First-principles data

Calculations on Li_Mo in WC-type molybdenum monocarbide (1 out of 18) with r²SCAN yield a density of electronic states g(E) within roughly 0.4 eV on either side of the Fermi level of 0.279 states/eV per atom.